{"compound": "tetragonal Mn₅Ga₃", "space_group": "No. 123", "method": "r2SCAN with spin-orbit coupling in second variation", "orbital moment of the most magnetic atom in r2SCAN [μB]": 0.001}